Computed values

HSE06 predicts that Al$_{\mathrm{Ga}}$-Vac$_{\mathrm{Ga}}$ in wurtzite gallium nitride (charge -1, spin 1, about C1 symmetry, nucleus: Ga with 4 N at 1.92 to 1.96 Å, 1.92 Å from the atom with the most spin, the 3rd highest in isotropic coupling's size of 3 such) has a quadrupole coupling eQVzz/h of ⁶⁹Ga of 10.9 MHz, a field-gradient asymmetry η of 0.07, a net spin on the atom (in its Voronoi cell) of -0.004 electrons, a net s spin on the atom (in its PAW sphere) of -0.006 electrons, a net p spin on the atom (in its PAW sphere) of -0.011 electrons and a net d spin on the atom (in its PAW sphere) of 0.009 electrons.